Calculated properties

Crystal, Symmetry, Case, Method, Remark, Substitution energy E_sub [eV]
gallium aluminum oxide GaAl3O6, R3, "point defect Sn_Ga, 1/4 substitution", PW91, doubtful: it includes the strain energy of another functional's geometry, 3.31
lanthanum neodymium hydride LaNdH6, R-3m, "point defect Y_Nd, 1/4 substitution", MACE-MPA-0 (machine-learned potential), -, -0.03
tantalum tungsten molybdenum nitride TaWMoN3, P3m1, "point defect Hf_W, 1/4 substitution", PET-MAD-S 1.6 (machine-learned potential), -, -3.79
rock-salt LiCl, -, "point defect Ag_Li, 1/27 substitution", SevenNet-l3i5 (machine-learned potential), -, 3.02
Ga3Al3P5As, P1, "Sn substituting for Al (next to 2 As and 2 P), 1 in 6", GGA-PBE, doubtful, 1.97
Si4Ge3C, P-43m, "In substituting for Si, 1 in 16", PET-OMat-S (machine-learned potential), -, 0.56
FePtNi6, Fm-3m, "Co substituting for Fe, 1 in 4", AM05, doubtful: it includes the strain energy of another functional's geometry, 0.40
Zn2STe, R3m, "Al substituting for Zn (next to 3 S and 1 Te), 1 in 14", GGA-PBE, doubtful: it includes the strain energy of another functional's geometry, 0.66